DFT results

## gaseous TiCp2Me2, name: bis(cyclopentadienyl)dimethyltitanium
binary-encounter-Bethe (BEB) theory on Hartree-Fock orbitals with an ωB97M-V threshold results
remark: not checked against measurements; Hartree-Fock's electronic state may differ from DFT's
Maxwellian EII rate coefficient at kT_e = 2 eV: 1.1e-15 m³/s
Maxwellian EII rate coefficient at kT_e = 3 eV: 7.8e-15 m³/s
Maxwellian EII rate coefficient at kT_e = 5 eV: 4.5e-14 m³/s
Maxwellian EII rate coefficient at kT_e = 10 eV: 2.2e-13 m³/s

## gaseous ZrH, name: zirconium monohydride
binary-encounter-Bethe (BEB) theory on Hartree-Fock orbitals with an ωB97M-V threshold results
remark: not checked against measurements; Hartree-Fock's electronic state may differ from DFT's; a ground state's spin is unsure
Maxwellian EII rate coefficient at kT_e = 2 eV: 1.8e-15 m³/s
Maxwellian EII rate coefficient at kT_e = 3 eV: 7.6e-15 m³/s
Maxwellian EII rate coefficient at kT_e = 5 eV: 2.8e-14 m³/s
Maxwellian EII rate coefficient at kT_e = 10 eV: 8.8e-14 m³/s

## gaseous TiF2(NMe2), name: (dimethylamido)difluorotitanium
binary-encounter-Bethe (BEB) theory on Hartree-Fock orbitals with an ωB97M-V threshold results
remark: not checked against measurements; Hartree-Fock's electronic state may differ from DFT's
Maxwellian EII rate coefficient at kT_e = 2 eV: 3.1e-16 m³/s
Maxwellian EII rate coefficient at kT_e = 3 eV: 2e-15 m³/s
Maxwellian EII rate coefficient at kT_e = 5 eV: 1.3e-14 m³/s
Maxwellian EII rate coefficient at kT_e = 10 eV: 7e-14 m³/s

## gaseous CHFI2, name: fluorodiiodomethane
binary-encounter-Bethe (BEB) theory on Hartree-Fock orbitals with an ωB97M-V threshold results
remark: not checked against measurements
Maxwellian EII rate coefficient at kT_e = 2 eV: 5.6e-16 m³/s
Maxwellian EII rate coefficient at kT_e = 3 eV: 4.1e-15 m³/s
Maxwellian EII rate coefficient at kT_e = 5 eV: 2.4e-14 m³/s
Maxwellian EII rate coefficient at kT_e = 10 eV: 1.1e-13 m³/s

## gaseous Si(NHSiMe3), name: (trimethylsilylamido)silicon
binary-encounter-Bethe (BEB) theory on Hartree-Fock orbitals with an ωB97M-V threshold results
remark: not checked against measurements
Maxwellian EII rate coefficient at kT_e = 2 eV: 1.5e-15 m³/s
Maxwellian EII rate coefficient at kT_e = 3 eV: 7.1e-15 m³/s
Maxwellian EII rate coefficient at kT_e = 5 eV: 3.3e-14 m³/s
Maxwellian EII rate coefficient at kT_e = 10 eV: 1.4e-13 m³/s

## gaseous MgCpH, name: (cyclopentadienyl)hydridomagnesium
binary-encounter-Bethe (BEB) theory on Hartree-Fock orbitals with an ωB97M-V threshold results
remark: not checked against measurements
Maxwellian EII rate coefficient at kT_e = 2 eV: 6.7e-16 m³/s
Maxwellian EII rate coefficient at kT_e = 3 eV: 4.4e-15 m³/s
Maxwellian EII rate coefficient at kT_e = 5 eV: 2.4e-14 m³/s
Maxwellian EII rate coefficient at kT_e = 10 eV: 1.1e-13 m³/s

## gaseous SiH3I, name: iodosilane
binary-encounter-Bethe (BEB) theory on Hartree-Fock orbitals with an ωB97M-V threshold results
remark: not checked against measurements
Maxwellian EII rate coefficient at kT_e = 2 eV: 4.8e-16 m³/s
Maxwellian EII rate coefficient at kT_e = 3 eV: 3.4e-15 m³/s
Maxwellian EII rate coefficient at kT_e = 5 eV: 1.9e-14 m³/s
Maxwellian EII rate coefficient at kT_e = 10 eV: 8.6e-14 m³/s

## gaseous Rh(MeCp)(C2H4), name: (ethylene)(methylcyclopentadienyl)rhodium
binary-encounter-Bethe (BEB) theory on Hartree-Fock orbitals with an ωB97M-V threshold results
remark: not checked against measurements; Hartree-Fock's electronic state may differ from DFT's
Maxwellian EII rate coefficient at kT_e = 2 eV: 1.4e-15 m³/s
Maxwellian EII rate coefficient at kT_e = 3 eV: 7.6e-15 m³/s
Maxwellian EII rate coefficient at kT_e = 5 eV: 3.9e-14 m³/s
Maxwellian EII rate coefficient at kT_e = 10 eV: 1.8e-13 m³/s

## gaseous Si(tBu)Cl3, name: (tert-butyl)trichlorosilane
binary-encounter-Bethe (BEB) theory on Hartree-Fock orbitals with an ωB97M-V threshold results
remark: not checked against measurements
Maxwellian EII rate coefficient at kT_e = 2 eV: 2.6e-16 m³/s
Maxwellian EII rate coefficient at kT_e = 3 eV: 2.8e-15 m³/s
Maxwellian EII rate coefficient at kT_e = 5 eV: 2.3e-14 m³/s
Maxwellian EII rate coefficient at kT_e = 10 eV: 1.4e-13 m³/s

## gaseous Ag(Me-amd), name: (N,N'-dimethylacetamidinato)silver
binary-encounter-Bethe (BEB) theory on Hartree-Fock orbitals with an ωB97M-V threshold results
remark: not checked against measurements; Hartree-Fock's electronic state may differ from DFT's
Maxwellian EII rate coefficient at kT_e = 2 eV: 1.2e-15 m³/s
Maxwellian EII rate coefficient at kT_e = 3 eV: 6.2e-15 m³/s
Maxwellian EII rate coefficient at kT_e = 5 eV: 3.1e-14 m³/s
Maxwellian EII rate coefficient at kT_e = 10 eV: 1.5e-13 m³/s

## gaseous Zn(NHtBu), name: (tert-butylamido)zinc
binary-encounter-Bethe (BEB) theory on Hartree-Fock orbitals with an ωB97M-V threshold results
remark: not checked against measurements
Maxwellian EII rate coefficient at kT_e = 2 eV: 6.5e-16 m³/s
Maxwellian EII rate coefficient at kT_e = 3 eV: 4e-15 m³/s
Maxwellian EII rate coefficient at kT_e = 5 eV: 2.3e-14 m³/s
Maxwellian EII rate coefficient at kT_e = 10 eV: 1.1e-13 m³/s

## gaseous FeCl, name: iron monochloride
binary-encounter-Bethe (BEB) theory on Hartree-Fock orbitals with an ωB97M-V threshold results
remark: not checked against measurements; Hartree-Fock's electronic state may differ from DFT's; a ground state's spin is unsure
Maxwellian EII rate coefficient at kT_e = 2 eV: 4.5e-16 m³/s
Maxwellian EII rate coefficient at kT_e = 3 eV: 2.7e-15 m³/s
Maxwellian EII rate coefficient at kT_e = 5 eV: 1.4e-14 m³/s
Maxwellian EII rate coefficient at kT_e = 10 eV: 5.9e-14 m³/s